DFT results

We ran DFT (PBEsol) on SnPtTe4 (C2/m) and found that its density of states within about 0.2 eV of the Fermi level is 0.438 states/eV per atom.

When a neutral vacancy on the potassium sublattice (next to 2 Br and 4 Cl) in ordered KBr₀.₅Cl₀.₅ (P4/mmm, No. 123) (32 atoms per supercell, pure elements as reference) is calculated with r2SCAN meta-GGA, the defect formation energy is 5.61 eV.

When ordered Sn₀.₇₅Ge₀.₂₅O₂ (C222, No. 21) is calculated with revPBE+D3(BJ), the energy of mixing from SnO2 and GeO2 in the I41/amd structure is 30.29 meV/atom.

We ran r2SCAN meta-GGA on the (100) face of CsCrCl₃ (C2/m, No. 12) (6.2 Å slab) (remark: not the ground state) and found that its calculated band gap is 0.84 eV.

We ran PET-OMat-S (machine-learned potential) on permingeatite (Cu₃SbSe₄) and found that its energy of formation is -0.18 eV per atom. When it is measured, the formation enthalpy is -178.6 kJ/mol (298 K, EMF).

We ran DFT (PBEsol) on Ge3Si5 (Amm2) (under +4.5% of biaxial strain in the (001) plane) and found that its lattice constant a is 4.077 Å, its lattice constant b is 8.146 Å and its lattice constant c is 10.64 Å.

We ran revPBE on the (101̄0) face of L11 NiCu (6.4 Å slab) and found that its calculated band gap is 0.00 eV.

When the (112̄0) face of Cd₂ZnTe₃ (P3m1, No. 156) (9.1 Å slab) is calculated with DFT (PBE), the calculated band gap is 1.45 eV.

We ran DFT (PBE) on the (112̄0) face of ordered In₀.₂₅Ga₀.₇₅Sb (R3m, No. 160) (6.7 Å slab) and found that its surface energy is 0.41 J/m².

When the (110) face of Ge (H-passivated thin film, t = 12.1 Å) is calculated with DFT (PBEsol), the electron affinity is 3.71 eV.

When α-Li₃Sb is calculated with RPBE+D3, the energy of formation is -0.63 eV per atom.

When Ga₂Al₃P₂As₃ (Cm, No. 8) is calculated with DFT (PBEsol), the calculated band gap is 1.34 eV.

We ran DFT (PBEsol) on the (101̄0) face of Na₂MgSn (P6₃/mmc, No. 194) (13.0 Å slab) and found that its surface energy is 0.76 J/m².

When a neutral vacancy on the gallium sublattice (site 2 of 3) in ScGa₃O₆ (Cm, No. 8) (supercell size: 30 atoms) is calculated with DFT (PBEsol), the net spin moment of the cell is 2.999 μB and the largest spin moment on one atom is 0.528 μB.

When a neutral Mo vacancy in MoTaS4 (P-6m2) (24-atom cell, from the pure elements) is calculated with vdW-DF-C09 (remark: doubtful: it includes the strain energy of another functional's geometry), the defect formation energy is 6.78 eV.

We ran DFT (PBEsol) on the (101̄0) face of Ta₂TiC₃ (P3̄m1, No. 164) (5.4 Å slab) and found that its work function is 4.49 eV.

We ran r2SCAN meta-GGA on indium replacing zinc in Y₂PtZn (P4/mmm, No. 123) (substituted fraction x = 1/8) and found that its density of states within about 0.4 eV of the Fermi level is 0.535 states/eV per atom.

We ran rev-vdW-DF2 on neutral interstitial tantalum in PdTaNbS₆ (Cm, No. 8) (27 atoms per supercell, pure elements as reference) (remark: doubtful: it includes the strain energy of another functional's geometry) and found that its defect formation energy is -0.43 eV.

When BaCdSbF (P4/nmm, No. 129) is calculated with DFT (PBEsol) (remark: doubtful: it includes the strain energy of another functional's geometry), the energy of formation is -1.80 eV per atom.

We ran r2SCAN meta-GGA on a neutral O vacancy (site 1 of 4) in Al2SiO5 (Pnnm) (32-atom cell, from the pure elements) (remark: doubtful) and found that its defect formation energy is 6.44 eV.

We ran DFT (PBEsol) on a neutral vacancy on the sulfur sublattice in CdHgSTe (R3m, No. 160) (28 atoms per supercell, pure elements as reference) (remark: doubtful) and found that its defect formation energy is 1.59 eV.

We ran r2SCAN meta-GGA on the (112̄0) face of AlB₂ (P6/mmm, No. 191) (10.5 Å slab) (remark: doubtful: it includes the strain energy of another functional's geometry) and found that its surface energy is 2.12 J/m².

When Ca2CrWO8 (I-4m2) is calculated with PBEsol+U, the volume is 14.2 Å³ per atom.

We ran DFT (PBEsol) on the (001) face of BiSeCl (Pnma, No. 62) (11.2 Å slab) and found that its calculated smallest direct gap is 1.744 eV.

We ran WC on a thin film exposing the (100) face of NbSiAs (thickness ≈ 10 Å, Sn substituted for the outermost As) and found that its density of states within about 0.2 eV of the Fermi level is 0.508 states/eV per atom.

When a (010) film of FeNiB2 (about 9 Å thick (on the ordered crystal's own axes)) is calculated with DFT (PBEsol), the density of states within about 0.2 eV of the Fermi level is 0.452 states/eV per atom.

When a neutral O vacancy in GdH3O3 (P63/m) (28-atom cell) is calculated with DFT (PBE), the net spin moment of the cell is 28 μB and the largest spin moment on one atom is 6.793 μB.

We ran DFT-LDA on ordered Cd₀.₇₅Hg₀.₂₅Te (P4̄3m, No. 215) and found that its volume is 32.7 Å³ per atom.

When aluminum replacing zinc in kesterite-type Cu₂ZnSiSe₄ (substituted fraction x = 1/4) is calculated with r2SCAN meta-GGA, the substitution energy is 1.08 eV.

We ran LAK on a neutral vacancy on the sulfur sublattice (site 2 of 2) in ordered MgS₀.₅Se₀.₅ (R3m, No. 160) (supercell size: 32 atoms) and found that its calculated widest gap near the Fermi level is 2.079 eV and its calculated gap between filled and empty levels is 2.079 eV.

We ran DFT (PBEsol) on ordered Ga₀.₅Al₀.₅As (Pmn2₁, No. 31) and found that its volume is 22.8 Å³ per atom.

We ran DFT (PBEsol) on Mo₂CoPtSi₈ (P2/m, No. 10) and found that its density of states within about 0.4 eV of the Fermi level is 0.334 states/eV per atom.